With HISS, we obtain for the (100) surface of Zr2Rh2Au (space group P4/mbm) (7.3 Å film) (remark: doubtful: the cells may differ in a second way, such as a distortion that only some of them made, so their differences needn't come from the stated change) a vacuum work function of 3.85 eV. Calculations on ordered NbW2.5Mo2.5 (space group C2/m, no. 12) with rev-vdW-DF2 yield a mean density of states in a window of roughly ±0.4 eV centred on EF of 0.483 states/eV per atom.